Q: What does PBEsol give for Zn2MgO3 (P-3m1) (biaxial ε_∥ = +1.5%, (0001) plane) (remark: without LO-TO splitting)?
A: The ω_max(Γ) is 545 cm⁻¹.

Task: estimate the PET-OMAD-S (machine-learned potential) result for Pt3Nb5Si8 (Pm).
Answer: bulk modulus B_0 176 GPa

Task: estimate the PET-OMAD-S (machine-learned potential) result for a sheet of GeSnSe4 (+0.8% biaxial strain in its plane) (remark: without LO-TO splitting).
Answer: ω_max(Γ) 268 cm⁻¹

Q: What does r²SCAN+SOC give for CuAu-ordered GaSb0.5As0.5 (P-4m2) (biaxial ε_∥ = -0.5%, (001) plane)?
A: The elastic strain energy is 0.410 meV atom⁻¹ and the mean in-plane stress (negative in compression) is -0.524 GPa.

Task: estimate the PET-OMat-S (machine-learned potential) result for CuZnO2 (P-4m2) (+1% biaxial strain in the (001) plane).
Answer: elastic strain energy 0.255 meV atom⁻¹ and mean in-plane stress (negative in compression) 0.422 GPa

Q: What does PBE give for SnSSe (P-6m2)?
A: The average DOS within approximately ±0.2 eV of the Fermi level is 0.419 states/eV per atom.

Task: estimate the HSE06@PBE result for NbLiO2 (P63/mmc) (biaxial ε_∥ = +0.5%, (0001) plane).
Answer: computed direct gap E_g,dir 2.335 eV

Task: estimate the SevenNet-l3i5 (machine-learned potential) result for WCoSi4 (P4/mmm).
Answer: Voigt–Reuss–Hill shear modulus 42.07 GPa, polycrystalline Young's modulus (Hill) 117.5 GPa, C11 186.0 GPa, C12 173.3 GPa, C13 187.2 GPa and C33 323.1 GPa